r2SCAN+rVV10//rev-vdW-DF2 run on the reaction SiH3CH3* → SiH2CH3* + H* on Si-terminated PtSi(011) (axes b < a < c) precovered with 15.8 Si per nm², 1.58 nm² cell (remark: not checked against measurements; the surface itself rearranges; the layer rearranges into a lower form than its reference; an adsorbed state may be short-lived; the search may have missed a lower arrangement of the layer) finished: surface reaction energy ΔE, each adsorbate in its own cell = -1.23 eV
rev-vdW-DF2 run on AlH(CH₃)₂ adsorbed on Al-terminated Al₃Ta(110) with 17.2 × 10¹⁴ atoms/cm² of predeposited Al, periodic surface cell of 1.4 square nanometres (remark: this method missed its lab check on clean surfaces) finished: adsorption energy ΔE_ads (exothermic negative) = -1.15 eV, adsorption energy penalty vs. the clean surface (positive = weaker binding) = 0.55 eV
r2SCAN on HSE06 geometries run on wurtzite GaN, pair made of interstitial F and a Mn-on-Ga substitution (Fᵢ–Mn(Ga)), charge -1, spin 2, about Cs symmetry, nucleus: F with 1 Mn at 1.82 Å and 2 Ga at 2.04 Å, part of the defect, 1.82 Å from the atom with the most spin finished: spin-up minus spin-down electron count in the atom's Voronoi cell = 0.012 electrons
detailed balance with unit sticking on r2SCAN+rVV10//rev-vdW-DF2 run on HMe-amd adsorbed on Co/Si-terminated CoSi2(110), HMe-amd: N,N'-dimethylacetamidine (remark: the same calculation in rev-vdW-DF2 missed its lab check on binding energies) finished: log10 of the desorption rate constant in s⁻¹ at 200 °C = -2.1, log10 of the desorption rate constant in s⁻¹ at 300 °C = 1.7, log10 of the desorption rate constant in s⁻¹ at 400 °C = 4.3
r2SCAN molecular dynamics run on Si₃N₄, nitrogen recoil atom, β-Si₃N₄, 3-fold-axis site, 3-coordinated (Si), 182 atoms at 0 K, PKA driven about 3° off a bond line toward the neighbour on it, 3° from the nearest bond, 87° from [0001], 0.1 Å impact parameter on the Si atom 1.7 Å ahead, single MD trajectory, E_R = 51.4 eV (remark: may depend on what counts as a vacant site) finished: final N_vac(N) = 0.00, final N_vac(Si) = 0.00
LAK with a full core hole on r2SCAN geometries run on amorphous oxide of Ga and Zn in the atomic ratio 2:1, O atom (neighbours Ga at 1.85 Å (which has 4 O), Ga at 1.87 Å (4 O), Ga at 2.20 Å (5 O), Zn at 2.28 Å (6 O)), undefected host, quenched structure no. 1, broadening width 1 eV, energies corrected to reproduce the experimental peak in ZnO (remark: such values missed their lab check; a learned potential made the glass) finished: O K-edge onset energy (σ = 0.25 Mb) = 532.61 eV, centre of gravity of the oxygen K-edge X-ray absorption spectrum over 528–548 eV = 538.63 eV, energy of the sole O K-edge XANES peak = 534.8 eV
PBEsol run on a-SiO₂ with 4.1 surface OH sites per nm², band of the bend of CH bonded to two C and Ru (mixed with the C-C stretch of CH bonded to two C and Ru; the 3rd highest in wavenumber of 4 such; 2 modes per cell) at the reacting site before the step O-H* + O-Ru(C5H5)* → (O)2Ru* + CpH (earlier: RuCp2 binds at O-H and loses Cp as CpH), slab model with a cell area of 1.5 nm² (remark: not checked against measurements; one small patch, and a learned potential made the glass) finished: infrared intensity per cell for polarization perpendicular to the surface = 8.0 km/mol
r2SCAN on HSE06 geometries run on C-type Y₂O₃, pair made of a Si-on-Y substitution and an Al-on-Y substitution (Si(Y)–Al(Y)), charge 0, spin 1/2, on the Y site with 6 O at a mean 2.28 Å and the Y site with 6 O at a mean 2.28 Å, about C1 symmetry, nucleus: O with 4 Y at 2.22 to 2.30 Å, 4.18 Å from the atom with the most spin (remark: this charge is never the stable one; the sign means little, as η is near 1) finished: electric quadrupole interaction constant eQV_zz/h of O-17 = -0.81 MHz
DD-RSH-CAM run on rocksalt PbS, Cr-on-Pb substitution (Cr(Pb)) (remark: a further charge may be stable; this method missed its lab check) finished: only stable charge state = 0.00 e
HSE06 ΔSCF on r2SCAN geometries run on non-crystalline InGaZnO₄ formed by cooling at 3 kelvin per picosecond, Ga atom (neighbours O at 1.80, 1.84 and 1.91 Å; H at 1.59 Å; nearest metal Ga at 3.02 Å; 1.59 Å from the defect) at an O vacancy with one H 3.4 Å away (charge -1; as H on metal; the missing O was bonded to 2 Ga and 2 Zn; the metals nearest to the vacant site are Zn at 1.3 Å, Zn at 1.6 Å, Ga at 2.3 Å, In at 2.8 Å and Ga at 3.2 Å) (remark: not checked against measurements; a learned potential made the glass; it may ionize in a larger cell; metals trap two of the electrons, and in HSE06 such forms are almost never as stable as charge +1; without the cell's charged background, about 0.2 eV higher per unit of positive charge) finished: Ga 2p chemical shift in binding energy, referenced to the average of all Ga sites in the defect-free film = -0.36 eV
ωB97X-D3(BJ) run on transition state of the gas-phase abstraction Ti(CH3)2Cp2 + H → Ti(CH2)(CH3)Cp2 + H2, doublet PES finished: length of the breaking C–H bond = 1.32 angstrom, Mayer bond index of the breaking C···H bond = 0.50, H–H bond-forming distance = 0.96 angstrom, H-H Mayer bond order (forming bond) = 0.44
r2SCAN run on HfZrO4 [Pc], Sr on Hf's site next to Ta on Hf's site, an ordered alloy, in its lowest form at each charge (remark: the supercell may bias an open shell's anisotropy; not checked against measurements) finished: dE_f/dε_∥ ((001) biaxial strain, tension positive, charge state -2, E_F = E_VBM) = -213 meV/%, dE^f/dε under [100] uniaxial tension, charge state -2, E_F = E_V = -17 meV/%